Computed values

The Pt-H pair (Pt_{Si}–H_{i}) in elemental silicon-I (charge 0, spin 1/2, about Cs symmetry, nucleus: Si with 4 Si at 2.35 to 2.36 Å, 5.94 Å from the atom with the most spin, mean of 2 alike) was studied in r2SCAN on HSE06 geometries (remark: the isotropic part lacks core polarization), where its isotropic hyperfine interaction with the ²⁹Si nucleus equals -24.6 MHz and its axial component b of the ²⁹Si hyperfine tensor (A∥ = a + 2b) equals -4.44 MHz.

The Cl-O pair (Cl_{C}–O_{i}) in 4H-carborundum in P63mc (4H polytype, charge 0, spin 1/2, on the quasi-cubic site of C, about Cs symmetry, nucleus: Si with 4 C at 1.87 to 1.89 Å, 4.83 Å from the atom with the most spin, mean of 2 alike) was studied in DD-PBE0 on HSE06 geometries (remark: the isotropic part lacks core polarization), where its isotropic hyperfine interaction with the ²⁹Si nucleus equals -27.4 MHz and its axial component b of the ²⁹Si hyperfine tensor (A∥ = a + 2b) equals -1.42 MHz.